First-principles data

With PBEsol ΔSCF on r2SCAN+rVV10 geometries, we obtain for a surface In atom (bonded to 5 O, and to F of the adsorbate; 1.2 Å below the adsorbate-free surface's top heavy atom; one of 4 alike) beside reacted ClF3 (split into ClF2 (on In and O) and F (on In)) on bixbyite In₂O₃ exposing an adsorbate-free (111) plane (coverage 0.56 per nm²) (remark: its lab check passed, but had no case like this; other products may be lower) an E_B(In 3d5/2) − E_B(substrate In 3d5/2) of 0.12 eV.